Q: What does PBE0-D3(BJ)/SMD//B3LYP-D4 give for the cleavage of the Si–N bond by aqueous OH⁻ in the Si(OH)₃-NHSi(CH₃)₃ cluster model of SiCN (3 extra explicit H2O, [etchant] = 1 M, associative pathway) (remark: this method missed its lab check)?
A: The complexation free energy at 25 °C (reactant complex minus separated reactants) is -6.5 kJ mol⁻¹, the ΔG‡(TS1) vs. separated reactants (Si–O formation, 25 °C) is 47.7 kJ mol⁻¹, the Gibbs free energy of the first intermediate (adduct) relative to the separated reactants at 25 °C is 31.2 kJ mol⁻¹, the TS2 free energy referenced to the free reactants (H-transfer step, T = 25 °C) is 54.0 kJ mol⁻¹, the relative Gibbs energy of the adduct INT2 (25 °C, separated reactants as zero) is 35.5 kJ mol⁻¹ and the free energy of the third transition state (Si-N bond breaking with hydrogen transfer) with respect to the isolated reactants at 25 °C is 39.9 kJ mol⁻¹.